{"compound": "a-HfO2/a-Al2O3 interface with a nearby oxygen vacancy", "system": "5.0 Å into the amorphous Al2O3 from interface 1, at a site bonded to 3 Al", "method": "TASK", "remark": "one site in one model; includes a wider rearrangement of the stack; a lower state of another sort isn't counted; not converged with the cell's size; an unsure charge correction; a lower structure may be missing; the same calculation in HSE06 missed its lab check", "transition level above valence band of amorphous HfO2 (+2/0) [eV]": 2.94}
{"compound": "O interstitial near the amorphous HfO2/amorphous SiO2 interface", "system": "1.0 Å into the amorphous HfO2 from interface 2, bonded to 2 Hf + 1 O at charge +2, bonded to 2 Hf + 1 Si at charge -2", "method": "HSE06 hybrid DFT", "remark": "one site in one model; a metastable level; the defect moves or rebonds away from this site; this method missed its lab check", "transition level above valence band of amorphous HfO2 (0/-1) [eV]": 2.62, "transition level below conduction band of amorphous HfO2 (0/-1) [eV]": 2.93, "transition level above valence band of amorphous SiO2 (0/-1) [eV]": 3.11, "transition level below conduction band of amorphous SiO2 (0/-1) [eV]": 4.37}